First-principles data

Formula	Case	Method	Remark	Result
Ru(0001) (clean surface)	reaction HfCl4 → HfCl3* + Cl* at a full inhibitor layer of 1,2,4-triazole (bound by triazole → C2H3N3*; 3.8 per nm²), surface cell area 1.57 nm²	rev-vdW-DF2//r²SCAN+rVV10	not checked against measurements; an unconfirmed saddle; the inhibitors move aside, over an unknown barrier	ΔE_TS (vs. separated reactants) -1.36 eV; surface reaction barrier starting from the adsorbed state 0.80 eV; E_TS(inhibited) − E_TS(uninhibited), each at its best site 0.96 eV
a-Al2O3 slab with 7.2 surface OH per nm²	reaction O-H* + Hf(NMe2)4 → O-Hf(NMe2)3* + HNMe2 (Hf(NMe2)4 = tetrakis(dimethylamido)hafnium) at a full inhibitor layer of aniline (bound by aniline + OH* → C6H6N* + H2O; 4.5 per nm²), less one molecule per cell,, surface cell area 1.11 nm²	HSE06-D3(BJ)//r²SCAN+rVV10	not checked against measurements; from a constrained structure, not a true saddle; one patch of a glass that a learned potential made; the slab has a lower form	ΔE_TS (vs. separated reactants) 3.71 eV; surface reaction barrier starting from the adsorbed state 4.55 eV
a-SiO2 slab with 4.1 surface OH per nm²	reaction O-H* + Ru(dmbd)(CO)3 → O-Ru(CO)3(dmbd·H)* (Ru(dmbd)(CO)3 = tricarbonyl(2,3-dimethylbutadiene)ruthenium) at a full inhibitor layer of trimethoxy(propyl)silane (bound by Si(nPr)(OMe)3 + H* → SiC5H13O2* + CH4O; 2.8 per nm²), surface cell area 1.45 nm²	r²SCAN+rVV10	not checked against measurements; from a constrained structure, not a true saddle; one patch of a glass that a learned potential made; the slab has a lower form	ΔE_TS (vs. separated reactants) 4.66 eV; surface reaction barrier starting from the adsorbed state 5.26 eV
amorphous Si3N4 with 4.3 NH2 and 4.3 NH per 100 Å² of surface	reaction [C2F3O2]* + HfCl4 → Cl* + [C2F3O2]HfCl3 at a full inhibitor layer of CF3COOH (bound by CF3COOH + NH2* → C2O2F3* + NH3; 3.4 per nm²), surface cell area 1.16 nm²	r²SCAN+rVV10	not checked against measurements; its edge-sharing tetrahedra may be unusually reactive; one patch of a glass that a learned potential made; the slab has a lower form	ΔE_TS (vs. separated reactants) 0.95 eV; surface reaction barrier starting from the adsorbed state 2.04 eV; reaction energy from the separated reactants to the adsorbed products -0.11 eV; ΔE_rxn (separated reactants → separated products) 0.39 eV
bare W(110)	reaction [C5H7O2]* + HfCp2Cl2 → Cl* + [C5H7O2]Hf(C5H5)2Cl* (HfCp2Cl2 = dichlorobis(cyclopentadienyl)hafnium) at a full inhibitor layer of acetylacetone (enol) (bound by Hacac → C5H7O2* + ½ H2; 2.7 per nm²), 1.48 nm² cell	r²SCAN+rVV10	not checked against measurements; an unconfirmed saddle	ΔE_TS (vs. separated reactants) 1.74 eV; surface reaction barrier starting from the adsorbed state 2.27 eV
Cu(111) (clean surface)	reaction Hf(MeCp)2Me(OMe) → Hf(MeCp)2(OMe)* + Me* (Hf(MeCp)2Me(OMe) = methoxo(methyl)bis(methylcyclopentadienyl)hafnium) at a full inhibitor layer of acetylacetone (enol) (bound by Hacac → C5H7O2* + ½ H2; 2.7 per nm²), less one molecule per cell,, surface cell area 1.48 nm²	rev-vdW-DF2//r²SCAN+rVV10	not checked against measurements; a lower path may exist; from a constrained structure, not a true saddle; the inhibitors move aside, over an unknown barrier	ΔE_TS (vs. separated reactants) 0.65 eV; surface reaction barrier starting from the adsorbed state 1.62 eV; E_TS(inhibited) − E_TS(uninhibited), each at its best site 0.94 eV
a-HfO2 (F coverage: 6.7 nm⁻²)	reaction BuSH → SBu* + H* (by S-H scission; BuSH = butanethiol), surface cell area 1.19 nm²	rev-vdW-DF2//r²SCAN+rVV10	r2SCAN+rVV10 missed its lab check on barriers; one patch of a glass that a learned potential made; the slab has a lower form	ΔE_TS (vs. separated reactants) -0.37 eV
bare TiN(100)	reaction [C6H5N]H* + Hf(NMe2)4 → [C6H5N]Hf(NMe2)3* + HNMe2 (Hf(NMe2)4 = tetrakis(dimethylamido)hafnium) at a full inhibitor layer of aniline (bound by aniline → C6H6N* + ½ H2; 4.5 per nm²), less one molecule per cell,, 1.78 nm² cell	r²SCAN+rVV10	not checked against measurements; from a constrained structure, not a true saddle	ΔE_TS (vs. separated reactants) 0.68 eV; surface reaction barrier starting from the adsorbed state 1.38 eV
Mo(110) (clean surface)	reaction Mo(MeCp)(CO)2(NO) → O* + C8H7MoNO2* (Mo(MeCp)(CO)2(NO) = dicarbonyl(methylcyclopentadienyl)(nitrosyl)molybdenum) at a full inhibitor layer of acetylacetone (enol) (bound by Hacac → C5H7O2* + ½ H2; 3.3 per nm²), less one molecule per cell,, surface cell area 1.54 nm²	rev-vdW-DF2//r²SCAN+rVV10	not checked against measurements; a spectator ligand has slipped on or left its metal; from a constrained structure, not a true saddle	ΔE_TS (vs. separated reactants) -0.55 eV; E_TS(inhibited) − E_TS(uninhibited), each at its best site 5.60 eV